First-principles data

1. clean amorphous HfO$_{2}$ after addition of HBr at 0.8 nm⁻², recoil ejection of Br from the surface, kick along the outward normal to the Br atom, which has 1 Br-Hf bond to the surface and is outermost, 1.19 nm² cell at 0 K: r2SCAN meta-GGA (remark: a learned potential made the glass; on a coarse k-mesh that may miss the band edges) theoretical electronic band gap of the surface slab before the recoil impulse 4.21 eV
2. rearranged form of amorphous Al2O3 with OH, then modified (OH replaced by Cl: 5.4 per nm²), recoil ejection of AlCl from the surface, kick along the outward normal to the group fragment of 1 Al and 1 Cl as a whole with ligands that it shared with its neighbours, which has 3 Al-O and 1 Cl-Al bonds to the surface and whose Al lies 3.80 Å below the highest atom, 1.11 nm² cell at 0 K: r2SCAN meta-GGA (remark: a learned potential made the glass; on a coarse k-mesh that may miss the band edges) theoretical electronic band gap of the surface slab before the recoil impulse 4.06 eV